DFT results

r²SCAN+rVV10 predicts that C10H14AgNO6S (space group P21, monoclinic) has an electrons per atom (filled shells, N 2p) of 4.1, a band centre from the valence band top (filled shells, N 2p) of -5.95 eV, an electrons per atom (filled shells, H 1s) of 0.5, a band centre from the valence band top (filled shells, H 1s) of -7.20 eV, an electrons per atom (filled shells, S 3p) of 1.3 and a band centre from the valence band top (filled shells, S 3p) of -7.48 eV.
r²SCAN+rVV10 gives YSrRbCl6 (space group P-31c, trigonal) a field gradient Vzz (Rb) of 0.86 ×10²¹ V/m², a field gradient's asymmetry (Rb) of 0.00, a quadrupole coupling size (Rb) of 2.78 MHz, a highest NQR line (Rb) of 1.39 MHz, a field gradient Vzz (Sr) of 2.27 ×10²¹ V/m² and a field gradient's asymmetry (Sr) of 0.00.
r²SCAN+U shifted to the HSE06 gap gives CrBiNa2F8 (space group Cmmm, orthorhombic) a refractive index at 589 nm (along a) of 1.57, a refractive index at 589 nm (along b) of 1.50 and a refractive index at 589 nm (along c) of 1.57.
GW (G0W0@HSE06) predicts that Ge3TeSe2 (space group P21/m) has a theoretical least direct gap of 1.12 eV, a quasiparticle weight at valence top of 0.78, a quasiparticle weight at conduction bottom of 0.79, a theoretical band gap with spin-orbit coupling of 0.58 eV and a theoretical least direct gap with spin-orbit coupling of 1.09 eV.